DFT results

crystal; space group; system; method; remark; result
Cu at the coincidence interface of Mo(110) with Ru(0001); -; one solute atom per 1.05 nm², matched at 15:16 surface cells, rotated by 24.7°, Ru strained by 3% and 0.9%; r2SCAN; "not checked against measurements; an idealized interface, with no sites tried inside the Ru"; E_seg,FS (solute, bulk Mo substitutional site to Mo fracture surface, negative if bound) -0.85 eV
surface step MoCl5* + SiI3* → MoCl4* + SiClI3* on the silicon-terminated (112) face of tetragonal MoSi2; -; -; harmonic transition-state theory on RPBE//rev-vdW-DF2; "an adsorbate has partly split; close to its periodic image, so may depend on the cell's size; a much lower path may exist; only an estimate, as no saddle converged; further bonds break past the saddle"; log10 of the reverse reaction rate per site in s⁻¹ at unit coverages and 300 °C -7.2
polar orthorhombic (Pca21) ZrO2 with Sr on 3.12% of the cation sites and compensating vacancies on 1.56% of the O sites; -; (111) film at -2% biaxial strain, one quasi-random Zr31SrO63 cell, uniform polarization reversal with oxygen crossing the cation planes, through Pbcm; LDA; "the same calculation in r2SCAN+rVV10 missed its lab check; real films switch at far lower fields"; "Ec,int from the path's maximum slope, forward direction 14.7 MV/cm; Ec (intrinsic, max. path slope, backward) 17.3 MV/cm"
enol acetylacetone adsorbed on clean Ir(111); -; molecular adsorption, coverage 0.98 nm⁻²; r2SCAN+rVV10; this method missed its lab check; Ead (negative values indicate attraction to the surface) -1.66 eV
bare Cu(111) slab; -; "reaction Ru(tmm)(CO)3 → Ru(tmm)(CO)2* + CO* (Ru(tmm)(CO)3 = tricarbonyl(trimethylenemethane)ruthenium) at a full inhibitor layer of 1,3-dimethylimidazol-2-ylidene (bound by IMe → C5H7N2* + ½ H2; 3.4 per nm²), surface cell area 1.48 nm²"; optB88-vdW//r2SCAN+rVV10; "not checked against measurements; an unconfirmed saddle"; "transition-state energy referenced to the reactants at infinite separation 1.07 eV; activation barrier relative to the adsorbed state 1.68 eV; change in transition-state energy due to the inhibitor (inhibited − uninhibited, most favorable site on each) 1.11 eV"
layer of CH3O adsorbed on the silicon-terminated (021) face of C49-TiSi2 (indexed with a < c < b); -; supercell area of 1.36 nm²; r2SCAN+rVV10//rev-vdW-DF2; "not checked against measurements; the surface itself rearranges; at best metastable in rev-vdW-DF2; may be far too high, as forms that rebuild the surface were set aside"; "mean energy of formation per adspecies at a surface density of 11.1 nm⁻², relative to CH4(g), H2O(g) and H2(g) 0.30 eV; mean energy of formation per adspecies at a surface density of 13.3 nm⁻², relative to CH4(g), H2O(g) and H2(g) 0.81 eV"
bare W(110); -; "(cyclopentadienyl)tris(dimethylamido)hafnium adsorbed on a full inhibitor layer of 1,2,4-triazole (bound by triazole → C2H3N3*; 2.7 per nm²), 1.48 nm² cell, gas at 10 Pa"; transition-state theory on r2SCAN+rVV10; "not checked against measurements; with estimated vibrations"; log10 of the equilibrium fractional coverage by the intact molecule at 250 °C, ignoring reactions -4.5
a-In–Ga–Zn–O with cation ratio In:Ga:Zn = 2:3:1; -; "O atom (bonded to 1 In, 1 Ga and 1 Zn; 2.97 Å from the defect) at an O vacancy (charge 0; the missing O was bonded to 2 In, 1 Ga and 1 Zn; nearest metals Ga at 1.6 Å, In at 1.7 Å, Zn at 2.1 Å, In at 2.5 Å and In at 3.5 Å)"; LAK on r2SCAN geometries; "such values missed their lab check; a learned potential made the glass"; NQCC C_Q for ¹⁷O 4.56 MHz
BuNH2 adsorbed on bare θ-TaN(0001), ending in Ta; -; coverage 1.12 per nm², intact; rev-vdW-DF2; the surface is metastable, as it has a lower form; shortest bond from adsorbate N to surface Ta 2.30 angstrom
sapphire (aluminum oxide); -; germanium substitutional on aluminum, charge state +1; HSE06; -; "on-site IFC of Ge (softest axis) 29.5 eV/Å²; middle eigenvalue of the on-site force-constant matrix of Ge 33.7 eV/Å²; Ge self-force constant along the stiffest principal axis 33.7 eV/Å²"
gas-phase dissociative electron attachment e⁻ + C5Me5H → C9H13⁻ (SMILES CC1=C(C)C(C)=C(C)[CH]1) + CH3; -; parent molecule: pentamethylcyclopentadiene; r2SCAN-D4//ωB97X-D3(BJ); not checked against measurements; thermochemical onset at 0 K 1.30 eV
unsupported 8-cation-layer HfO2 (110) slab cleaved from the cubic Fm-3m phase; -; with 3 adsorbed H2O per face in a 36 Å² surface unit cell; one-shot HSE06 on r2SCAN+rVV10 orbitals and geometries; "the same calculation in r2SCAN+rVV10 missed its lab check; the film left that phase as it relaxed, and what it became depends on the search; rough, as the bare film leaves this phase"; reaction energy per H2O taken up by the bare film (negative if exothermic) -1.468 eV
gas-phase dissociation MoCl5(NHtBu)⁻ (in loosely held pieces) → MoCl4(NHtBu)⁻ + Cl; -; -; ωB97M-V//ωB97X-D3(BJ); "not checked against measurements; far from the other functionals"; dissociation energy (T = 0 K) 2.46 eV
amorphous Ga-Zn-O with Ga:Zn = 5:1; -; "Ga atom (neighbours O at 1.84, 1.86, 1.89, 1.96 and 2.06 Å; nearest metal Ga at 2.84 Å; 2.56 Å from the defect) at an O vacancy (charge +2; the missing O was bonded to 3 Ga; nearest metals Ga at 2.3 Å, Ga at 2.3 Å, Ga at 2.6 Å, Ga at 2.8 Å and Ga at 3.5 Å)"; LAK on r2SCAN geometries; "such values missed their lab check; a learned potential made the glass"; "C_Q (e²qQ/h) of ⁷¹Ga 21.5 MHz; quadrupole asymmetry parameter η 0.81"
the reaction chd* → cyclo[CH2CHCHCHCHCH]* + H* on Ru(0001); -; chd: 1,3-cyclohexadiene; rev-vdW-DF2; not checked against measurements; energy change of the surface reaction, each species adsorbed on its own -0.78 eV
Al on Ga's site with added F near the interface of amorphous Al2O3 on amorphous InGaZnO4; -; 2.2 Å into the amorphous InGaZnO4 from interface 1; r2SCAN; "one site in one model; includes a wider rearrangement of the stack; not checked against measurements"; "binding energy Eb referenced to an isolated F atom, positive for a bound state, with the defect charge unchanged at +1 2.63 eV; F binding energy with EF at the valence band edge of a-InGaZnO4 (free-atom reference, positive = bound) 1.77 eV"
NH adlayer on the Hf/N-terminated HfN(100) surface; -; supercell area of 1.03 nm²; optB88-vdW//rev-vdW-DF2; "not checked against measurements; the surface itself rearranges; the program warned about an electronic state"; mean formation energy per adsorbate at 3.9 per nm², against NH3(g) and H2(g) -0.42 eV
zinc-blende gallium arsenide; F-43m; vanadium substitutional on gallium, overall spin moment 2 μB when the defect charge is 0, 3 μB when it is -1; DD-r2SCAN; -; "ΔQ (0/-1) 2.64 amu^½ Å; max. atomic displacement, 0/-1 0.18 angstrom"
WO2⁻ + I dissociation channel of electron attachment to an isolated WO2I molecule; -; -; CCSD(T)//ωB97X-D3(BJ); "not checked against measurements; some of this molecule's thresholds have a large triples correction; includes a large, rough spin-orbit shift; spin-contaminated"; thermochemical onset at 0 K 1.29 eV
Ru atom inserted into amorphous In2O3; -; net charge -1, mean of per-cell minimum-energy sites; r2SCAN; "this method missed its lab check; a learned potential made the glass; charge or spin leaves the guest in some cells"; nearest-neighbor distance of Ru 2.05 angstrom
Rh(CH2CHCH2)3 adsorbed on Rh(111) precovered with 5.1 O per nm²; -; 1.57 nm² cell; r2SCAN+rVV10//rev-vdW-DF2; "the same calculation in rev-vdW-DF2 missed its lab check on clean surfaces; it may split as it lands; the slab's lower magnetic state isn't used"; coverage-induced change in adsorption energy from the clean surface (positive if weaker) -0.06 eV
an interstitial O2 molecule in amorphous InGaZnO4 of low density (5.24 g/cm³); -; at a site beside a void where it rests at charge 0 as a triplet O2 molecule, with O bonded to no metal, and O bonded to Zn at 2.40 Å; r2SCAN; "a learned potential made the glass; not checked against measurements, and a related check on crystals missed; one site in one model"; "charge-state transition level (0/-2) under the CBM 0.19 eV; charge-state transition level (0/-1) under the CBM 0.28 eV; charge-state transition level (-1/-2) under the CBM 0.10 eV"
NbRh intermetallic; Pmma; (111) single crystal, in-plane transport perpendicular to [01-1], fully diffuse surface scattering (p = 0); PBEsol + a Boltzmann size-effect model; "not checked against measurements; its bulk resistivity comes from a calculation that missed its lab check; the lattice has imaginary phonons at 295 K in one or more functionals"; "electrical resistivity at T = 295 K for a square cross-section interconnect line with 5 nm width 71.7 micro-ohm cm; electrical resistivity at T = 295 K for a square cross-section interconnect line with 10 nm width 59.9 micro-ohm cm; electrical resistivity at T = 295 K for a square cross-section interconnect line with 20 nm width 54.0 micro-ohm cm"
gaseous TeHMe; -; name: hydrido(methyl)tellurium; ωB97X-D3(BJ); -; "Hirshfeld atomic charge of Te 0.02 e; Hirshfeld charge on the terminal H atom bonded to the central Te 0.00 e; total Hirshfeld charge of the methyl group -0.02 e"